Computed values

1. (1 0 -1) monoclinic N1 O5 Sc6 surface (space group No. 12): r²SCAN surface energy 1.25 J/m2
2. trigonal Hg1 Mg3 S4 (space group No. 164): r²SCAN energy of formation -1.27 eV/atom
3. CdZnO2 (space group Pmc21): HSE06 calculated band gap 1.60 eV
4. triclinic B1 C14 N1 Si16 (space group No. 1): HSE06 (remark: or more) hole mass in HSE06, in the heaviest direction 50 mₑ